Crystal	Space group	Case	Method	Result
monoclinic NbTiYO₆	P2₁/c	-	LDA	magnetic moment 0.0 μB/atom
orthorhombic Zn₃Sr₂	Cmcm	-	PBEsol	formation energy per atom -0.2 eV/atom
monoclinic Ba₂N₂Te	C2/m	-	r²SCAN+D3	magnetic moment 0.1 μB/atom
LiInSi2As4	I-4	-	r²SCANh	calculated smallest valence-to-conduction band separation at the same k-point 1.86 eV; density 4.37 g/cc
orthorhombic Al₇LiSi₂N₁₀	Pca2₁	-	r²SCAN	CBM effective mass 0.50 m_e
monoclinic In₂LiSe₃I	Cm	-	derived from perturbation theory for the dielectric response (r²SCAN)	maximum principal refractive index n_max 2.38; mean Born effective charge Z* of indium 2.71 e
trigonal Cu₃Na₃P₂	P3̄m1	-	r²SCAN+rVV10	density 3.06 g/cc; energy relative to the most stable decomposition products 117 meV atom⁻¹; crystal binding energy relative to isolated atoms 3.13 eV/atom
tetragonal Li₂CsPS₄	I4̄2m	temperature: 300	Boltzmann equation in r²SCAN	mean relative phonon linewidth at 300 K (BTE, r2SCAN) 10.2 %
KBi(CO3)2	C2/c	-	HSE06, of the electrons alone, at long wavelengths	birefringence 0.233; n 1.698
LaHfSbO6	P312	-	HSE06	calculated smallest valence-to-conduction band separation at the same k-point 5.30 eV; density 6.87 g/cc; energy relative to the most stable decomposition products 31 meV atom⁻¹
Li3GaAs2	Cmce	-	r²SCAN	formation energy per atom -0.7 eV/atom
rhombohedral In₅Cu₂Li₃O₁₀	R3̄m	-	DD-r²SCANH with spin-orbit coupling	offset of the lowest direct gap above the band gap computed with DD-r²SCANH 1.08 eV
Li8AlN	P3m1	-	r²SCAN	average volume per atom 18 Å^3/atom
hexagonal Pt₂SbTe₂	P6₃/mmc	-	r²SCAN+rVV10	calculated energy band gap 0.0 eV
trigonal Ru₂ThP₂	P3̄m1	-	PBEsol	density 9.34 g/cc; electronic density of states at the Fermi level N(EF) 0.66 per eV per atom
rhombohedral Li₅Ge₂	R3̄m	-	r²SCAN	formation energy per atom -0.4 eV/atom
tetragonal In₂PdMg₂	P4mm	-	r²SCAN	magnetic moment 0.0 μB/atom
rhombohedral Li₅B₂	R3̄m	-	r²SCAN+rVV10	magnetic moment 0.0 μB/atom
TeO2	P21/c	-	r²SCAN+rVV10	magnetic moment 0.0 μB/atom
LiPtAl2	Fm-3m	-	r²SCAN	density 7.69 g/cc; energy relative to the most stable decomposition products -23 meV atom⁻¹; crystal binding energy relative to isolated atoms 4.50 eV/atom; electronic density of states at the Fermi level N(EF) 0.23 per eV per atom
orthorhombic ZnLi₂Ge₃	Pna2₁	compare: mixture	PBEsol against the same mixture	ΔE vs. competing-phase mixture (PBEsol) 10 meV atom⁻¹
tetragonal Sn₂AlCuP₄	I4̄2m	-	HSE06	average volume per atom 22 Å^3/atom
trigonal HfNiS₂	P3m1	-	r²SCAN	magnetic moment 0.0 μB/atom
trigonal Sr₆Na₂₀P₃	P3̄	-	r²SCAN	average volume per atom 40 Å^3/atom